First-principles data

Compound, Symmetry, System, Method, Remark, Result
(2×1) phase of Br-covered Si(001), -, "neutral P atom on Si's site, 2.36 nm² surface cell", HSE06-D3(BJ)//r2SCAN+rVV10, r2SCAN+rVV10 missed its lab check; its electronic state is in doubt, "layer-9-to-top-layer segregation energy, negative values favour segregation 0.49 eV; segregation energy from the ninth to the second atomic layer, negative if favourable -0.14 eV; E_seg, 9th → 3rd layer, between dimer rows (negative if favorable) 0.23 eV; segregation energy from layer 9 to layer 3 (beneath a dimer row), negative if favorable -0.26 eV; E(layer 4, between dimer rows) − E(layer 9) 0.15 eV; energy of the atom in the fourth layer under a dimer row relative to the ninth layer -0.13 eV"
amorphous InGaZnO_x (In/Ga/Zn molar ratio 2/1/1), -, "O atom (bonded to 2 In and 1 Ga; 3.58 Å from the defect) at an O vacancy (charge +2; the missing O was bonded to 1 In, 1 Ga and 2 Zn; nearest metals Zn at 1.9 Å, Ga at 2.0 Å, In at 2.0 Å, Zn at 2.7 Å and Zn at 3.7 Å)", r²SCAN, such values missed their lab check; a learned potential made the glass; includes a lasting rearrangement of the glass, ¹⁷O quadrupolar coupling constant C_Q 3.21 MHz; electric field gradient asymmetry parameter 0.52
a-InGaO (In:Ga = 3:1), -, "In atom (with a share of the trapped electrons; neighbours O at 2.15, 2.21, 2.32, 2.44 and 2.62 Å; nearest metal Ga at 2.66 Å; 1.79 Å from the defect) at an O vacancy (charge 0; the missing O was bonded to 3 In and 1 Ga; nearest metals Ga at 1.5 Å, In at 1.8 Å, In at 2.4 Å, In at 3.3 Å and Ga at 3.3 Å)", LAK ΔSCF on r2SCAN geometries, not checked against measurements; a learned potential made the glass, In 3d BE shift vs. mean In BE of the defect-free film -0.07 eV
hydrogen-passivated Si(100)-2×1 surface with a single H on every dimer atom, -, "Ta atom (bonded to H and 5 Cl) of intact adsorbed TaCl5, coverage 0.85 × 10¹⁴ cm⁻²", r2SCAN ΔSCF on r2SCAN+rVV10 geometries, "its lab check passed, but had no case like this; its calibration, in a metal, may not carry over; less sure, as electrons probably drifted into a level that the hole pulls down; less sure for a transition metal in a compound", binding energy Eb of the tantalum 4f7/2 level with respect to the vacuum level of the surface without adsorbates (calibrated to one measured line) 31.65 eV
amorphous HfO2 surface with an OH density of 6.7 nm⁻², -, "reaction O-H* + PH3 → O-PH2* + H2, 1.19 nm² supercell", rev-vdW-DF2//r2SCAN+rVV10, not checked against measurements; one patch of a glass that a learned potential made, energy change of reaction from isolated reactants to adsorbed products -0.01 eV; net reaction energy with reactants and products at infinite separation 0.06 eV; product desorption energy 0.08 eV
OH-terminated amorphous SiO2 (4.1 OH nm⁻²), -, "C atom (in C4H12NSi; bonded to 3 H and N; one of 2 alike) of the adsorbed product of the step O-H* + SiMe2(NMe2)2 → O-SiMe2(NMe2)* + HNMe2, coverage 0.69 × 10¹⁴ cm⁻²", r2SCAN ΔSCF on r2SCAN+rVV10 geometries, "its lab check passed, but had no case like this; one small patch, and a learned potential made the glass; the surface is metastable, as it has a lower form; the product may have lower forms", binding energy Eb of the carbon 1s level with respect to the vacuum level of the surface without adsorbates (calibrated to one measured line) 291.25 eV
transition state in the aqueous cleavage of the Zr-N bond of Zr(OH)3-NH2 (a cluster model of the oxidised surface of a nitride of Zr) by water, -, "3 further explicit waters, in pure water, hydrolysis; at this point: Zr-N breaks", B3LYP-D4/C-PCM, -, length of the Zr–N bond to the leaving group 3.066 Å; magnitude of the imaginary wavenumber 113 cm⁻¹
reaction Ru(C2H5)Cp(CO)2* + O* → Ru(C2H4)Cp(CO)2* + OH* on Ru(10-15) precovered with 5.9 O per nm², -, surface cell area 1.69 nm², optB88-vdW//rev-vdW-DF2, "the same calculation in rev-vdW-DF2 missed its lab check on clean surfaces' barriers; the layer rearranges into a higher form than its reference, and a lower one may exist; the search may have missed a lower arrangement of the layer", activation energy Ea (reference: reactants adsorbed separately) 2.02 eV
H2O + Zr(OH)3(NHZrF3) → Zr(OH)3(NH2) + ZrF3(OH) (in water), -, "solutes in molecular (undissociated) form, 1 M in pure water, implicit solvation only", ωB97M-V/SMD//B3LYP-D4, checked against only a few measurements, reaction free energy at 25 °C -63.1 kJ mol⁻¹; electronic energy difference ΔEel (products minus reactants) -55.1 kJ mol⁻¹
bare Mo(110) slab, -, "MoOCl4 adsorbed on a full inhibitor layer of (dimethylamino)trimethylsilane (bound by SiMe3(NMe2) → SiC5H14N* + ½ H2; 2.0 per nm²), less one molecule per cell,, 1.54 nm² supercell", optB88-vdW//r2SCAN+rVV10, not checked against measurements, molecular adsorption energy (negative if bound) -6.55 eV
orthorhombic WAlB, "Cmcm, #63", -, PBEsol + Boltzmann transport, the same calculation in r2SCAN missed its lab check, phonon-limited electrical resistivity along a at 673 K 29.4 μΩ·cm; electron-phonon resistivity at 673 K along [010] 140 μΩ·cm; phonon-limited electrical resistivity along c at 673 K 50.6 μΩ·cm; orientationally averaged phonon-limited resistivity at 673 K 49.3 μΩ·cm
polar orthorhombic (Pca21) ZrO2 with Ba on 3.12% of the cation sites and compensating vacancies on 1.56% of the O sites, -, "film orientation (111), biaxial strain -2%, one Zr31BaO63 SQS, switching path: uniform, via Pbcm, oxygen through the cation planes", r2SCAN+rVV10, -, average relative displacement of anions and cations on polarization reversal 0.631 Å; effective anion charge averaged over the switching path -2.03 e
non-crystalline Si3N4 with 4.3 surface NH2 and 4.3 surface NH per square nanometer, -, "reaction MeSO3H → CH3SO3* + H* (MeSO3H = methanesulfonic acid), surface cell area 1.16 nm², p = 10 Pa", transition-state theory on r2SCAN+rVV10, this method missed its lab check on sticking probabilities; its edge-sharing tetrahedra may be unusually reactive; no saddle was found; one patch of a glass that a learned potential made; the slab has a lower form, "log10 of the site-normalised forward rate (s⁻¹) at 250 °C, reverse step neglected 4.4"
α-Al2O3, R-3c, "interstitial P, charge +3, no free-carrier scattering, averaged over directions", r2SCAN + T-matrix and Boltzmann transport, this method missed its lab check on dopants that give free carriers; the defect's scattering is probably a little low, n_defect for a 10% reduction in κL at room temperature 1.9e+19 per cm³; n_defect for a 50% reduction in κL at room temperature 3.3e+20 per cm³
"aqueous reaction Si(NHSiH3)3-NH2 + HF + HCl (Si–N cleavage, silicon nitride cluster model)", -, "3 additional explicit water molecules, 1 M preassociated etchant, associative pathway", ωB97M-V/C-PCM//B3LYP-D4, this method missed its lab check; the change with temperature is unreliable; ωB97M-V's Si-N barriers are far below those from measured etch rates, decadic logarithm of the Eyring–Polanyi rate per bond in s⁻¹ at 80 °C with the pre-formed etchant complex at 1 mol dm⁻³ 7.3
zinc blende ZnO with Ca on 8.33% of the cation sites, -, "stress-free, one quasi-random Zn44Ca4O48 cell", r2SCAN+rVV10, the same calculation in HSE06 missed its lab check, computed VBM–CBM gap (counting any defect levels) 1.34 eV
HfSiO4, I41/amd, "vacancy of Si, in its lowest form at each charge", HSE, the supercell may bias an open shell's anisotropy; not checked against measurements, "formation energy change ΔE_form at the VBM for defect charge -1 and a -1.5% hydrostatic change in cell volume 79 meV; formation energy change ΔE_form at the VBM for defect charge -1 and a +1.5% hydrostatic change in cell volume -112 meV; E_form(ε_biax = -2%) − E_form(ε_biax = 0), (001) plane, q = -1, EF = EV 158 meV; E_form(ε_biax = +2%) − E_form(ε_biax = 0), (001) plane, q = -1, EF = EV -301 meV; ΔE_form (-1% strain, uniaxial stress ∥ [100], q = -1, EF at VBM, most stable orientation) 37 meV; ΔE_form (+1% strain, uniaxial stress ∥ [100], q = -1, EF at VBM, most stable orientation) -76 meV"
MgO, -, "B interstitial defect, ground-state configuration along the migration path", r²SCAN, an unsure charge correction; not checked against measurements, "relaxation volume of the defect with charge +3, electron chemical potential at the VBM 17.2 Å³; charge-state +3 relaxation volume, Fermi level pinned to the conduction band edge 46.6 Å³"
hexagonal Ti2AlC, "P63/mmc, #194", Cu interstitial defect, r²SCAN, not checked against measurements, heat of solution of Cu from bulk copper 0.25 eV
V_O–H complex with a single H in low-density a-InGaZnO4 (density 5.24 g/cm³), -, "per-site values, averaged", HSE06 + transition-state theory with r2SCAN prefactors, a learned potential made the glass; not checked against measurements, "log10 of the hop rate (s⁻¹) for the lowest-barrier jump of metal-bound H to form a hydroxyl, charge state +1, 100 °C -3.6; log10 of the hop rate (s⁻¹) for the lowest-barrier jump of metal-bound H to form a hydroxyl, charge state +1, 250 °C 1.2; log10 of the hop rate (s⁻¹) for the lowest-barrier jump of metal-bound H to form a hydroxyl, charge state +1, 400 °C 4.0"
gaseous BeMe2, -, name: dimethylberyllium, CCSD(T)//ωB97X-D3(BJ), not checked against measurements, VIE 10.66 eV; IP_ad 10.01 eV
gas-phase dissociative ionization e⁻ + HfF3(NMe2) → HfF3 + NMe2⁺ + 2 e⁻, -, -, B2GP-PLYP-D3(BJ)//ωB97X-D3(BJ), "not checked against measurements; a ground state's spin is unsure; the ion is taken intact, though it has a lower isomer", thermodynamic threshold (T = 0 K) 13.00 eV
rutile TiO2 with 1 B for Ti and 1 Ta for Ti in 8 formula units, -, "lowest arrangement found, stress-free, space group P1", DD-PBE0 on r2SCAN+rVV10 geometries, not checked against measurements, computed VBM–CBM gap 3.59 eV
wurtzite ZnO containing 16.7 at.% magnesium relative to total cations, -, "(0001) layer under equibiaxial strain of +3%, one Zn40Mg8O48 special quasi-random cell, domain-wall-free polarity inversion through the h-BN-like layered structure", r2SCAN+rVV10, not checked against measurements, "ferroelectric switching barrier 82.6 meV per formula unit; reaction energy of polarization switching, E_final − E_initial, without dopant rearrangement -0.1 meV per formula unit"
orthorhombic TiSi2, "Fddd, #70", "H interstitial defect, alternative low-energy configuration, H coordinated to 2 Si and 2 Ti, 1.50 Å from the closest Si site of the defect-free lattice", PBEsol on rescaled r2SCAN geometries, not checked against measurements, ZPE-uncorrected site energy measured from the r2SCAN-preferred hydrogen site (coordination of 2 Si and 2 Ti) 0.11 eV
P21/c monoclinic phase of HfO2 with Ce dopants occupying 6.25% of cation sites, -, "epitaxially strained to the (111) plane of the polar phase at -2% biaxial strain, in its own lowest-energy orientation, single Hf30Ce2O64 SQS", HSE06 on r2SCAN+rVV10 geometries, not checked against measurements; the monoclinic phase is strongly distorted, film energy relative to the polar orthorhombic phase (Pca2_1) film -17.1 meV per formula unit
"zinc-blende SiC (3C, F-43m) containing 7.6×10²⁰ P atoms/cm³ in place of 1.56% of the C atoms", -, "periodically repeated neutral impurity with -43m point symmetry, at the pure host's r2SCAN lattice constants", r²SCAN, not checked against measurements, avg. NN bond length at the P atom 2.142 Å; off-centre displacement of phosphorus 0.00 Å; mean nearest-neighbour distance at the substitution site in the pristine host 1.887 Å
gaseous HfF2(NH2), -, name: amidodifluorohafnium, ωB97X-D3(BJ), -, Hirshfeld charge q(Hf) 0.74 e; partial charge per F atom (Hirshfeld) -0.29 e; Hirshfeld charge on the NH2 ligand -0.15 e; Hirshfeld spin on Hf 0.96; Hirshfeld spin on each F 0.01; net spin population on the amido moiety in the Hirshfeld scheme 0.02
orthorhombic Al2Ti, "Cmmm, #65", with b the longer of the a and b axes, PBEsol + defect scattering theory, not checked against measurements, "off-stoichiometry residual resistivity coefficient per at.% Al excess, for Al atoms occupying Ti sites at low defect concentration 39.0 μΩ·cm"
OH-covered wurtzite CoO(0001) (5.7 bridging OH/nm²) as a model for the native oxide on Co, -, "reaction O-H* + MoO2Cl2 → O-MoO2Cl* + HCl at a full inhibitor layer of acetic acid (bound by AcOH + OH* → C2H3O2* + H2O; 5.7 per nm²), less one molecule per cell,, surface cell area 1.40 nm², p = 10 Pa", transition-state theory on rev-vdW-DF2//r2SCAN+rVV10, not checked against measurements; a higher saddle may lie on the way; this method nearly closes the oxide's gap; with estimated vibrations, "kB T² d ln k/dT for the reaction from the adsorbed state at 400 °C 0.75 eV; log10 of the first-order rate constant for reaction of the adsorbed species, in s⁻¹, at 400 °C 7.6; log10 kr (reverse reaction, kr in s⁻¹) at 400 °C 10.3; log10 of the reactive sticking probability at 400 °C 0.0"
B-Ta2O5, -, In at the Ta position, r2SCAN with HSE06 band edges + a polaron self-interaction correction, -, ZPL position for electron capture by a center of charge -1 3.48 eV; structural relaxation energy after a defect of charge -1 captures an electron 1.44 eV; mean phonon energy ħω for electron capture at q = -1 53 meV; lower limit of the Huang-Rhys parameter for electron capture at q = -1 27.3; classical barrier for nonradiative electron capture in the -1 charge state 0.73 eV; PL band width W(300 K) for electron capture by the -1 state 0.74 eV
RhCl(OH) → Rh(OH) + Cl (gas phase), -, -, PBE0-D3(BJ)//ωB97X-D3(BJ), not checked against measurements, bond dissociation energy D_0 3.58 eV